{"compound": "LiSr2CuBi2", "space_group": "P-6m2", "method": "PET-MAD-S 1.6 (machine-learned potential)", "minimum optical phonon frequency ω_min at the Γ point (imaginary modes negative) [cm-1]": 51.99}
{"compound": "CdInAsS", "space_group": "R3m, no. 160", "method": "HSE06 hybrid DFT", "minimum optical phonon frequency ω_min at the Γ point (imaginary modes negative) [cm-1]": 45.36}
{"compound": "Pb2Fe2OS2F2", "space_group": "I4/mmm, no. 139", "system": "at a pressure of 4 GPa", "method": "PET-OMat-S (machine-learned potential)", "minimum optical phonon frequency ω_min at the Γ point (imaginary modes negative) [cm-1]": 48.21}
{"compound": "ZrRuSn", "space_group": "P-62m, no. 189", "method": "DFT (PBEsol)", "minimum optical phonon frequency ω_min at the Γ point (imaginary modes negative) [cm-1]": 84.10}
{"compound": "BeS", "space_group": "P-3m1, no. 164", "system": "(0001)-plane biaxial strain: -1%", "method": "HSE06+D3", "minimum optical phonon frequency ω_min at the Γ point (imaginary modes negative) [cm-1]": 172.9}
{"compound": "Ge4S3Te", "space_group": "R3m, no. 160", "method": "r2SCAN meta-GGA", "minimum optical phonon frequency ω_min at the Γ point (imaginary modes negative) [cm-1]": 46.02}
{"compound": "cubic AlN", "space_group": "F-43m, no. 216", "system": "under +3.6% shear between [001] and [110]", "method": "PET-OMAD-S (machine-learned potential)", "minimum optical phonon frequency ω_min at the Γ point (imaginary modes negative) [cm-1]": 635.9}
{"compound": "CsGaGeBrCl5", "space_group": "P1, no. 1", "system": "using the RbGaGeBrCl5 cell parameters", "method": "DFT (PBEsol)", "minimum optical phonon frequency ω_min at the Γ point (imaginary modes negative) [cm-1]": 32.15, "mean high-frequency relative permittivity": 3.395, "direction-averaged n(0)": 1.843}
{"compound": "ZrNiCu4", "space_group": "F-43m, no. 216", "method": "HSE06 hybrid DFT", "minimum optical phonon frequency ω_min at the Γ point (imaginary modes negative) [cm-1]": 85.69}
{"compound": "Hf2Se3Te", "space_group": "Cm, no. 8", "system": "at a pressure of 8 GPa", "method": "rVV10", "minimum optical phonon frequency ω_min at the Γ point (imaginary modes negative) [cm-1]": 62.60}
{"compound": "InGa3P4", "space_group": "P3m1", "system": "-3.6% biaxial strain in the (10-10) plane", "method": "r²SCAN+D3(BJ)", "minimum optical phonon frequency ω_min at the Γ point (imaginary modes negative) [cm-1]": 45.72}
{"compound": "CoB", "space_group": "Pnma, no. 62", "system": "(010)-plane biaxial strain: -1.5%", "method": "DFT (PBEsol)", "minimum optical phonon frequency ω_min at the Γ point (imaginary modes negative) [cm-1]": 209.9}
{"compound": "Hf2Nb2CN2", "space_group": "Imm2, no. 44", "method": "r2SCAN meta-GGA", "minimum optical phonon frequency ω_min at the Γ point (imaginary modes negative) [cm-1]": 123.7}
{"compound": "Sr3In2O5Se", "space_group": "P4/mmm, no. 123", "system": "using the Ba3In2O5Se cell parameters", "method": "SevenNet-0 (machine-learned potential)", "minimum optical phonon frequency ω_min at the Γ point (imaginary modes negative) [cm-1]": -107.0}
{"compound": "GeSi3", "space_group": "I-42d, no. 122", "system": "uniaxial [100] strain of +3%, laterally clamped", "method": "MACE-MPA-0 (machine-learned potential)", "minimum optical phonon frequency ω_min at the Γ point (imaginary modes negative) [cm-1]": 124.8}
{"compound": "VIrGa", "space_group": "P-62m, no. 189", "method": "DFT (PBEsol)", "minimum optical phonon frequency ω_min at the Γ point (imaginary modes negative) [cm-1]": 83.37}
{"compound": "A15 Ta3Ge", "method": "SevenNet-l3i5 (machine-learned potential)", "minimum optical phonon frequency ω_min at the Γ point (imaginary modes negative) [cm-1]": 81.63}
{"compound": "TiZr3Ga2", "space_group": "Fmm2, no. 42", "method": "MACE-MPA-0 (machine-learned potential)", "minimum optical phonon frequency ω_min at the Γ point (imaginary modes negative) [cm-1]": 60.43}
{"compound": "Nb2GaAl3", "space_group": "R-3m, no. 166", "system": "at a pressure of 3 GPa", "method": "DFT (PBEsol)", "minimum optical phonon frequency ω_min at the Γ point (imaginary modes negative) [cm-1]": 95.23}
{"compound": "cubic CaGeO3 perovskite", "space_group": "Pm-3m, no. 221", "method": "rigid-ion Morse (force field)", "minimum optical phonon frequency ω_min at the Γ point (imaginary modes negative) [cm-1]": 179.5}
{"compound": "VPbO2", "space_group": "R-3m, no. 166", "method": "DFT (PBEsol)", "minimum optical phonon frequency ω_min at the Γ point (imaginary modes negative) [cm-1]": 33.46}
{"compound": "CdZn4O5", "space_group": "R3m, no. 160", "method": "r2SCAN meta-GGA", "minimum optical phonon frequency ω_min at the Γ point (imaginary modes negative) [cm-1]": 36.61}
{"compound": "Mo6N", "space_group": "P-31m", "method": "HSE06 hybrid DFT", "minimum optical phonon frequency ω_min at the Γ point (imaginary modes negative) [cm-1]": 98.54}
{"compound": "Ar", "space_group": "Pm-3n, no. 223", "method": "rVV10", "remark": "doubtful: two programs disagree under rVV10", "minimum optical phonon frequency ω_min at the Γ point (imaginary modes negative) [cm-1]": 14.01}
{"compound": "RbKNaSb", "space_group": "P63mc, no. 186", "method": "r2SCAN meta-GGA", "minimum optical phonon frequency ω_min at the Γ point (imaginary modes negative) [cm-1]": 36.52}
{"compound": "TiVSi2", "space_group": "Pmc21, no. 26", "method": "PET-OMat-S (machine-learned potential)", "minimum optical phonon frequency ω_min at the Γ point (imaginary modes negative) [cm-1]": 161.5}
{"compound": "CaPtAs2O8", "space_group": "C2/m, no. 12", "method": "SevenNet-l3i5+D3(BJ) (machine-learned potential)", "minimum optical phonon frequency ω_min at the Γ point (imaginary modes negative) [cm-1]": 37.21}
{"compound": "ZrIr2", "space_group": "Cmmm, no. 65", "system": "using the TiIr2 cell parameters", "method": "r2SCAN meta-GGA", "minimum optical phonon frequency ω_min at the Γ point (imaginary modes negative) [cm-1]": 113.4}
{"compound": "Sn3S2Se4", "space_group": "P3m1, no. 156", "method": "r²SCAN+D3(BJ)", "minimum optical phonon frequency ω_min at the Γ point (imaginary modes negative) [cm-1]": 19.59}
{"compound": "Ra2LaOsO6", "space_group": "Fm-3m, no. 225", "method": "HSE06 hybrid DFT", "remark": "not the ground state", "minimum optical phonon frequency ω_min at the Γ point (imaginary modes negative) [cm-1]": 49.45}
{"compound": "RbLiZn3O4", "space_group": "Cm, no. 8", "method": "r2SCAN meta-GGA", "minimum optical phonon frequency ω_min at the Γ point (imaginary modes negative) [cm-1]": 95.32}
{"compound": "CoPdSn4", "space_group": "P4/mmm, no. 123", "method": "HSE06 hybrid DFT", "minimum optical phonon frequency ω_min at the Γ point (imaginary modes negative) [cm-1]": 78.21}